cubic NaCl(100)/tetragonal AgAlSe2(101) interface / r2SCAN+rVV10 with HSE06 band edges / valence band offset (NaCl relative to AgAlSe2) -2.16 eV / conduction band offset (NaCl relative to AgAlSe2) 2.22 eV
F-43m GaAs(110) on P-3m1 SrMg2As2(0001) / r2SCAN+rVV10 with HSE06 band edges / valence band offset (GaAs relative to SrMg2As2) 0.172 eV / conduction band offset (GaAs relative to SrMg2As2) -0.380 eV
rock-salt LiF(100)/tetragonal SrS2(112) interface / r2SCAN+rVV10 with HSE06 band edges / valence band offset (LiF relative to SrS2) -6.01 eV / conduction band offset (LiF relative to SrS2) 3.47 eV
antifluorite Mg2Si(110)/TiSi2-type RuAl2(111) interface / r2SCAN+rVV10 with HSE06 band edges / valence band offset (Mg2Si relative to RuAl2) -0.700 eV / conduction band offset (Mg2Si relative to RuAl2) -0.756 eV
trigonal MgCl2(0001)/rhombohedral GeSb2Te4(0001) interface / r2SCAN+rVV10 with HSE06 band edges / valence band offset (MgCl2 relative to GeSb2Te4) -4.38 eV / conduction band offset (MgCl2 relative to GeSb2Te4) 2.39 eV
Fm-3m CsF(110) on Pbam Bi2Al4O9(100) / r2SCAN+rVV10 with HSE06 band edges / valence band offset (CsF relative to Bi2Al4O9) -1.47 eV / conduction band offset (CsF relative to Bi2Al4O9) 2.01 eV
cubic CdTe(110)/trigonal CaMg2N2(10-11) interface, fit 3 / r2SCAN+rVV10 with HSE06 band edges / valence band offset (CdTe relative to CaMg2N2) 0.0554 eV / conduction band offset (CdTe relative to CaMg2N2) -1.96 eV
rock-salt NaI(100)/tetragonal CdZnTe2(100) [zincblende (110)] interface, fit 3 / r2SCAN+rVV10 with HSE06 band edges / valence band offset (NaI relative to CdZnTe2) -1.30 eV / conduction band offset (NaI relative to CdZnTe2) 1.64 eV
cubic LiCl(100)/cubic CsF(110) interface, fit 2 / r2SCAN+rVV10 with HSE06 band edges / valence band offset (LiCl relative to CsF) -0.296 eV / conduction band offset (LiCl relative to CsF) 0.252 eV
P-3m1 MgBr2(0001) on F-43m GaAs(111)B / r2SCAN+rVV10 with HSE06 band edges / valence band offset (MgBr2 relative to GaAs) -3.94 eV / conduction band offset (MgBr2 relative to GaAs) 0.217 eV
fluorite ThO2(111)/trigonal La2O3(0001) interface / r2SCAN+rVV10 with HSE06 band edges / valence band offset (ThO2 relative to La2O3) 0.145 eV / conduction band offset (ThO2 relative to La2O3) 0.902 eV
cubic CaSe(100)/orthorhombic KAuO2(010) interface / r2SCAN+rVV10 with HSE06 band edges / valence band offset (CaSe relative to KAuO2) -0.491 eV / conduction band offset (CaSe relative to KAuO2) -0.545 eV
tetragonal SnO2(101)/monoclinic Te2O5(10-1) interface, fit 4 / r2SCAN+rVV10 with HSE06 band edges / valence band offset (SnO2 relative to Te2O5) -0.355 eV / conduction band offset (SnO2 relative to Te2O5) -0.837 eV
tetragonal MgF2(100)/tetragonal ZrO2(100) interface, fit 2 / r2SCAN+rVV10 with HSE06 band edges / valence band offset (MgF2 relative to ZrO2) -2.99 eV / conduction band offset (MgF2 relative to ZrO2) 0.947 eV
tetragonal Ba2SnO4(001)/tetragonal CaO2(001) interface / r2SCAN+rVV10 with HSE06 band edges / valence band offset (Ba2SnO4 relative to CaO2) 1.05 eV / conduction band offset (Ba2SnO4 relative to CaO2) 0.366 eV
cubic InSb(100)/cubic OsSi(100) interface, fit 2 / r2SCAN+rVV10 with HSE06 band edges / valence band offset (InSb relative to OsSi) -0.310 eV / conduction band offset (InSb relative to OsSi) -1.02 eV
tetragonal BaHfN2(001)/zinc-blende BeTe(110) interface / r2SCAN+rVV10 with HSE06 band edges / valence band offset (BaHfN2 relative to BeTe) 1.61 eV / conduction band offset (BaHfN2 relative to BeTe) 1.37 eV
orthorhombic Sc2Te3(001)/tetragonal BaTiO3(110) interface / r2SCAN+rVV10 with HSE06 band edges / valence band offset (Sc2Te3 relative to BaTiO3) 3.01 eV / conduction band offset (Sc2Te3 relative to BaTiO3) 0.0539 eV
P63/mmc GaS(0001) on F-43m BeS(111)B / r2SCAN+rVV10 with HSE06 band edges / valence band offset (GaS relative to BeS) -0.128 eV / conduction band offset (GaS relative to BeS) -1.93 eV
tetragonal SnO2(101)/monoclinic AlNbO4(20-1) interface / r2SCAN+rVV10 with HSE06 band edges / valence band offset (SnO2 relative to AlNbO4) -0.811 eV / conduction band offset (SnO2 relative to AlNbO4) -3.07 eV
trigonal La2O3(0001)/trigonal BaZnO2(10-10) interface / r2SCAN+rVV10 with HSE06 band edges / valence band offset (La2O3 relative to BaZnO2) -0.466 eV / conduction band offset (La2O3 relative to BaZnO2) 0.828 eV
Fm-3m LiF(100) on Cmme Pb2OClF(010) / r2SCAN+rVV10 with HSE06 band edges / valence band offset (LiF relative to Pb2OClF) -2.65 eV / conduction band offset (LiF relative to Pb2OClF) 5.87 eV
tetragonal MgF2(101)/tetragonal SnO2(101) interface, fit 2 / r2SCAN+rVV10 with HSE06 band edges / valence band offset (MgF2 relative to SnO2) -2.65 eV / conduction band offset (MgF2 relative to SnO2) 4.13 eV
tetragonal MgF2(100)/L-Mg2NF(001) interface / r2SCAN+rVV10 with HSE06 band edges / valence band offset (MgF2 relative to Mg2NF) -4.95 eV / conduction band offset (MgF2 relative to Mg2NF) 1.00 eV
fluorite CaF2(110)/perovskite CaSnO3(010) interface, fit 2 / r2SCAN+rVV10 with HSE06 band edges / valence band offset (CaF2 relative to CaSnO3) -2.54 eV / conduction band offset (CaF2 relative to CaSnO3) 2.74 eV
cubic KTaO3(100)/β-SiB3(110) interface, fit 2 / r2SCAN+rVV10 with HSE06 band edges / valence band offset (KTaO3 relative to SiB3) -2.84 eV / conduction band offset (KTaO3 relative to SiB3) -1.60 eV
tetragonal AuI(001)/orthorhombic MgB4(001) interface / r2SCAN+rVV10 with HSE06 band edges / valence band offset (AuI relative to MgB4) -0.427 eV / conduction band offset (AuI relative to MgB4) 1.00 eV
trigonal BaMg2As2(10-11)/trigonal SrMg2As2(10-11) interface / r2SCAN+rVV10 with HSE06 band edges / valence band offset (BaMg2As2 relative to SrMg2As2) 0.0332 eV / conduction band offset (BaMg2As2 relative to SrMg2As2) -0.251 eV
zircon-type CaCrO4(100)/zircon-type GdVO4(100) interface / r2SCAN+rVV10 with HSE06 band edges (remark: 4f levels left out) / valence band offset (CaCrO4 relative to GdVO4) -0.156 eV / conduction band offset (CaCrO4 relative to GdVO4) -1.06 eV
cubic MgTe2(100)/monoclinic HfZrO4(001) [ferroelectric hafnia (100)] interface / r2SCAN+rVV10 with HSE06 band edges / valence band offset (MgTe2 relative to HfZrO4) 3.50 eV / conduction band offset (MgTe2 relative to HfZrO4) -0.482 eV
orthorhombic In4Se3(010)/monoclinic As2S3(010) interface / r2SCAN+rVV10 with HSE06 band edges / valence band offset (In4Se3 relative to As2S3) 1.90 eV / conduction band offset (In4Se3 relative to As2S3) -0.185 eV
cubic KZnF3(100)/cubic KMgF3(100) interface / r2SCAN+rVV10 with HSE06 band edges / valence band offset (KZnF3 relative to KMgF3) 1.34 eV / conduction band offset (KZnF3 relative to KMgF3) -2.08 eV